Calculations on the band of the symmetric C-H stretch of CH2 bonded to two C (2 modes per cell) at the reacting site after the step O-H* + SiMe3(NC4H8) → O-SiMe2(NC4H8)* + CH4 on amorphous SiO2 slab bearing 4.1 OH per square nanometer of surface (cell covering 1.5 square nanometres) with rev-vdW-DF2 (remark: one small patch, and a learned potential made the glass; the product may have lower forms) yield a mean length of the stretching bonds of 1.103 Å.